{"compound": "rhombohedral Ag1 Cl6 Sc1 Tl2", "space_group": "R-3, no. 148", "method": "r2SCAN+rVV10", "electron effective mass m* [m_e]": 3.10}
{"compound": "tetragonal Pt3 Pu2 Si4 Tc1", "space_group": "P-4m2, no. 115", "method": "r²SCAN", "DOS(EF) [per eV per atom]": 0.51}
{"compound": "tetragonal As4 Ca2 Pd3 Zn1", "space_group": "P-4m2, no. 115", "method": "r²SCAN", "n(As 4p) per atom summed over filled states": 4.0, "centre of gravity of the occupied As 4p states with respect to the Fermi energy [eV]": -3.78}
{"compound": "monoclinic Cr2 Se6 Tl2 U1", "space_group": "C2/m, no. 12", "method": "r2SCAN+rVV10", "magnetic moment [μ_B/atom]": 0.73}
{"compound": "trigonal Cu2 Ga2 La1 Y1", "space_group": "P-3m1, no. 164", "method": "r²SCAN", "imaginary part of the interband dielectric function at 0.5 eV": 63, "imaginary part of the interband dielectric function at 0.75 eV": 43, "imaginary part of the interband dielectric function at 1 eV": 25, "imaginary part of the interband dielectric function at 1.25 eV": 23, "imaginary part of the interband dielectric function at 1.5 eV": 23, "imaginary part of the interband dielectric function at 2 eV": 11}
{"compound": "hexagonal C2 Hf3 Zn1", "space_group": "P6_3/mmc, no. 194", "method": "r²SCAN", "N_5d(EF) of Hf in states/(eV·Hf atom)": 0.39, "N_3d(EF) of Zn in states/(eV·Zn atom)": 0.012, "N_2p(EF) of C in states/(eV·C atom)": 0.070}
{"compound": "Sc3Ni8Pd", "space_group": "R3m", "method": "r²SCAN", "mean atomic volume [Å³ per atom]": 13.0}
{"compound": "hexagonal Ag3 Ba1 Cd2", "space_group": "P6/mmm, no. 191", "method": "r²SCAN", "real relative permittivity (n² − k²) at 633 nm": -12, "optical dielectric constant (imaginary part, 633 nm)": 9.1}